Computed values

1. Al3As2Sb (space group Immm): r²SCAN atomic volume 20.0 Å3/atom
2. Al2CuPt2CoMo2 (space group P-4m2): N12 (remark: doubtful: it includes the strain energy of another functional's geometry) heat of formation -0.18 eV/atom